r2SCAN+rVV10 gives a bilayer of α-In2Se3-type In2S3 (fourfold side up) on α-In2Se3-type In2S3 (fourfold side down) midway between AbBcA BaCcB and AbBcA CbAaC stacking (site letters run upward, cations lowercase and anions uppercase, doped between two symmetric gate electrodes, Fermi statistics at 300 K, nuclei fixed) (remark: not checked against measurements) an electronic free energy relative to AbBcA BaCcB stacking with 3×10¹³ electrons per cm² of 21.13 meV per unit cell.
r2SCAN+rVV10 gives a bilayer of α-In2Se3 (fourfold side up) on α-In2Se3 (fourfold side down) midway between AbBcA BaCcB and AbBcA CbAaC stacking (site letters run upward, cations lowercase and anions uppercase, doped between two symmetric gate electrodes, Fermi statistics at 300 K, nuclei fixed) (remark: not checked against measurements) an electronic free energy relative to AbBcA BaCcB stacking with 3×10¹³ electrons per cm² of 21.61 meV per unit cell.